First-principles data

With r²SCAN, we obtain for CaCuGa (space group C2/m) an electrons per atom (filled shells, Cu 3d) of 9.8, a band centre from the Fermi level (filled shells, Cu 3d) of -3.00 eV, an electrons per atom (filled shells, Ga 4s) of 1.4, a band centre from the Fermi level (filled shells, Ga 4s) of -6.19 eV, an electrons per atom (filled shells, Ga 4p) of 2.9 and a band centre from the Fermi level (filled shells, Ga 4p) of -2.22 eV.
With r²SCAN+U, we obtain for potassium manganese indium oxide (K₂MnIn₂O₆) (space group C2/m) an electrons per atom (filled shells, In 5p) of 0.7, a band centre from the valence band top (filled shells, In 5p) of -2.79 eV, an electrons per atom (filled shells, O 2p) of 5.0 and a band centre from the valence band top (filled shells, O 2p) of -1.86 eV.
With r²SCAN, we obtain for the Ba-La-Mg-Co compound BaLa₂MgCo (space group P4/mmm) an electrons per atom (filled shells, Co 3d) of 8.0 and a band centre from the Fermi level (filled shells, Co 3d) of -1.71 eV.
With r²SCAN, we obtain for calcium gold silicide (Ca₂Au₅Si₃) (space group Cmc2₁) an electrons per atom (filled shells, Au 5d) of 9.7, a band centre from the Fermi level (filled shells, Au 5d) of -5.13 eV, an electrons per atom (filled shells, Si 3p) of 3.4 and a band centre from the Fermi level (filled shells, Si 3p) of -3.47 eV.